{"compound": "Si2CN4(100) [Aea2] deposited on SrO(100) [Fm-3m]", "method": "r2SCAN+rVV10", "interface separation energy [J m⁻²]": 1.29, "smallest cross-interface atomic separation [Å]": 1.62, "interfacial dipole [eV]": 2.26}